Simulation summary

| Crystal | System | Theory | Remark | Log10 of the uptake rate on Ru(0001) over that on HfO2 (150 °C) | Log10 of the uptake rate on Ru(0001) over that on HfO2 (250 °C) | Log10 of the uptake rate on Ru(0001) over that on HfO2 (350 °C) |
|---|---|---|---|---|---|---|
| clean Ru(0001) vs. amorphous HfO2 with 6.7 OH/nm² | initial uptake of dicarbonyl(cyclopentadienyl)(ethyl)ruthenium with no inhibitor, precursor at 10 Pa | transition-state theory on rev-vdW-DF2//r2SCAN+rVV10 (no better than guessing on published processes) | this method missed its lab check on sticking probabilities; first steps on ideal surfaces, not a film's selectivity; one patch of a glass that a learned potential made; this approach missed its lab check on selectivity; uptake on HfO2 may be too high; uptake on Ru(0001) may be too high | 12.1 | 10.9 | 10.1 |